Simulation summary

Formula	System	Method	Remark	a_iso(²⁷Al) [MHz]	²⁷Al dipolar hyperfine coupling b (A∥ = a_iso + 2b) [MHz]
aluminium nitride	Ca–Zr complex (Ca_Al–Zr_Al), charge -1, spin 1/2, about Cs symmetry, nucleus: Al with 4 N at 1.87 to 1.92 Å, 3.0 Å from the atom with the most spin	PBEsol on HSE06 geometries	the isotropic part lacks core polarization	45.2	0.45
alpha-aluminium oxide	F–Zn complex (F_O–Zn_Al), charge -1, spin 1/2, about C1 symmetry, nucleus: Al with 6 O at 1.85 to 1.98 Å, 4.71 Å from the atom with the most spin	HSE06	this charge is never the stable one; the isotropic part lacks core polarization	43.8	1.61